SevenNet-l3i5 (machine-learned potential) gives trigonal Sc₃HfGa₂C₂ (scandium hafnium gallium carbide) (P3m1) (remark: without LO-TO splitting) a highest optical phonon frequency at Γ of 572 cm^-1.